{"formula": "cubic ZrHfBa2O6", "sg": "Fm-3m", "xc": "PBEsol", "ΔE_f [eV/atom]": -3.40}
{"formula": "orthorhombic Ta2Sr3Si2N8", "sg": "Pca21", "xc": "r2SCAN", "density [g/cm^3]": 5.59, "formation energy with respect to competing phases [meV atom⁻¹]": 5, "E_coh [eV/atom]": 5.95}
{"formula": "BeThO3", "sg": "Pm-3m", "xc": "r²SCANh", "computed energy band gap [eV]": 4.01}
{"formula": "orthorhombic ZnHgCuBr5", "sg": "C222", "xc": "r²SCAN+rVV10", "computed energy band gap [eV]": 0.62}
{"formula": "triclinic CrAlP2O2N4", "sg": "P-1", "xc": "r2SCAN", "ΔE_f [eV/atom]": -1.37}
{"formula": "cubic Be3ZnSe4", "sg": "P-43m", "xc": "TASK", "computed E_g,dir^TASK − E_g,fund^TASK [eV]": 0.00}
{"formula": "BeNH", "sg": "Pmn21", "xc": "r²SCAN+rVV10", "volume [Å³ per atom]": 8.2}
{"formula": "Ti2Nb2C3Cl2", "sg": "R3m", "xc": "anisotropic Eliashberg theory in r²SCAN", "anisotropic Migdal–Eliashberg critical temperature T_c (r²SCAN, SOC-corrected where applicable) [K]": 2.0}
{"formula": "hexagonal ZrNH", "sg": "P-62m", "xc": "r2SCAN", "ΔE_f [eV/atom]": -1.36}
{"formula": "Ti2Nb3Co4CuGe5", "sg": "C2", "xc": "HSE06", "computed energy band gap [eV]": 1.40}
{"formula": "Cu11Zn3GeS15", "sg": "Cm", "xc": "r2SCAN", "formation energy with respect to competing phases [meV atom⁻¹]": 18, "DOS(E_F) [per eV per atom]": 0.52}
{"formula": "rhombohedral SnInS2", "sg": "R-3m", "xc": "r²SCAN+rVV10, from the optical spectrum", "ħω_p (Drude) [eV]": 4.96}